When Ba2In2Sn2P (space group C2/m) is calculated with r2SCAN, the elastic stiffness constant C44 is 18.1 GPa, the elastic stiffness constant C55 is 18.6 GPa, the elastic stiffness constant C66 is 7.7 GPa, the elastic stiffness constant C15 is 18.0 GPa, the elastic stiffness constant C25 is -2.5 GPa and the elastic stiffness constant C35 is 0.1 GPa. We ran r2SCAN on LaCo2Cu (space group Pmmn) and found that its maximum ρλ over the transport axes is 65.5 ×10⁻¹⁶ Ω m². When CaNi3PdB (space group P6/mmm) is calculated with r2SCAN, the bulk modulus K is 145 GPa. We ran r²SCAN+U on Co3TeO8 (space group P63mc) and found that its mean atoms-in-molecules (AIM) basin volume for Co is 7.0 Å3, its mean atoms-in-molecules (AIM) basin volume for Te is 9.0 Å3 and its mean atoms-in-molecules (AIM) basin volume for O is 11.6 Å3. When C26H46Si2 (space group P-1) is calculated with r²SCAN+rVV10, the electron occupation of the 3p subshell per silicon atom is 1.9, the occupied Si 3p band centre relative to the VBM is -4.23 eV, the electron occupation of the 2p subshell per carbon atom is 3.3, the occupied C 2p band centre relative to the VBM is -3.69 eV, the electron occupation of the 1s subshell per hydrogen atom is 0.7 and the occupied H 1s band centre relative to the VBM is -4.56 eV. We ran r²SCAN+rVV10 shifted to the HSE06 gap on P4S5 (space group P2_1) and found that its refractive index for 589 nm light polarised at an angle of 17° to the a-axis is 2.39, its b-axis refractive index at 589 nm is 2.56 and its n at 589 nm along the indicatrix axis 38° from the crystallographic c axis is 2.67. We ran r2SCAN on Ba2Ga2Ge2P (space group C2/m) and found that its abs(CQ) for Ga is 18.2 MHz, its highest NQR transition frequency for Ga is 10.2 MHz, its main component Vzz of the EFG tensor at Ge is -6.99 ×10²¹ V/m², its asymmetry parameter of the electric field gradient at Ge is 0.01, its abs(CQ) for Ge is 33.2 MHz and its highest NQR transition frequency for Ge is 5.52 MHz. We ran r2SCAN on MgPd2Bi (space group P4/mmm) and found that its mean atomic volume is 18.4 A^3/atom. We ran r2SCAN on CeCoCd (space group Cmcm) and found that its average net Bader charge per Ce atom is 1.09 e, its average net Bader charge per Co atom is -0.85 e and its average net Bader charge per Cd atom is -0.24 e. We ran r²SCAN+rVV10 shifted to the HSE06 gap on CdI2-type HfSe2 and found that its refractive index perpendicular to the c axis at 589 nm is 4.17 and its refractive index for 589 nm light polarised parallel to the c-axis is 3.28. When it is measured, the refractive index is 2.84 (at 589 nm, only one index listed). We ran r²SCAN+rVV10 on MnPdTe2 (space group R3m) and found that its R at λ = 450 nm is 24 %, its R at λ = 550 nm is 34 %, its R at λ = 633 nm is 39 % and its R at λ = 650 nm is 39 %. When C16H22N10O10 (space group P-1) is calculated with r²SCAN+rVV10, the energy offset between the first and second valence bands is 0.00 eV. We ran r2SCAN on NASICON-type NaZr2(AsO4)3 and found that its electron occupation of the 2p subshell per oxygen atom is 5.0 and its occupied O 2p band centre relative to the VBM is -2.19 eV. When Ti8BiSb2 (space group C2/m) is calculated with r2SCAN, the electron occupation of the 3d subshell per titanium atom is 3.0, the band center ε_3d − EF of occupied Ti states is -1.41 eV, the electron occupation of the 6s subshell per bismuth atom is 1.6, the band center ε_6s − EF of occupied Bi states is -12.10 eV, the electron occupation of the 6p subshell per bismuth atom is 3.8 and the band center ε_6p − EF of occupied Bi states is -3.98 eV. When Tl2MoOF5 (space group I4mm) is calculated with r²SCAN+U+rVV10, the average net Bader charge per Tl atom is 0.90 e, the average net Bader charge per Mo atom is 2.77 e, the average net Bader charge per O atom is -0.92 e and the average net Bader charge per F atom is -0.73 e. When Sc8CuIn3 (space group P63mc) is calculated with r2SCAN, the net magnetization is 0.13 μ_B/atom. When CsLi2OsBr8 (space group P-1) is calculated with r²SCAN+rVV10, the mean atoms-in-molecules (AIM) basin volume for Cs is 37.4 Å3, the mean atoms-in-molecules (AIM) basin volume for Li is 3.9 Å3, the mean atoms-in-molecules (AIM) basin volume for Os is 14.9 Å3 and the mean atoms-in-molecules (AIM) basin volume for Br is 36.6 Å3. We ran HSE06 on (H3O)2ZrF6 (space group C2/c) and found that its computed energy band gap is 8.68 eV. We ran r²SCAN+rVV10 on Cs2KAs (space group P6_3/mmc) and found that its mean atomic volume is 42.8 A^3/atom. We ran r²SCAN with spin–orbit coupling on KN3O4 (space group P2_1/c) and found that its valence-band spin splitting Δv is 0.00 meV, its valence-band linear Rashba/Dresselhaus spin-splitting coefficient is 0.00 eV Å, its spin-orbit-induced spin splitting in the conduction band is 0.00 meV and its CB spin-splitting coefficient α is 0.00 eV Å. When KCuThSe2S (space group Cmcm) is calculated with r²SCAN+rVV10, the mean atomic volume is 25.9 A^3/atom. When RbHf2Cl9 (space group P2/c) is calculated with r²SCAN+rVV10, the mean atomic volume is 27.5 A^3/atom. We ran r2SCAN on NiCu2Ga8 (space group C2/m) and found that its mean atomic volume is 15.5 A^3/atom. When Ca3GeO (space group Pnma) is calculated with r2SCAN, the mean atoms-in-molecules (AIM) basin volume for Ca is 14.2 Å3, the mean atoms-in-molecules (AIM) basin volume for Ge is 46.4 Å3 and the mean atoms-in-molecules (AIM) basin volume for O is 15.4 Å3.